With r2SCAN+U, we obtain for CuCrIrO6 (space group Cc) a total magnetic moment per atom of 0.00 μB/atom.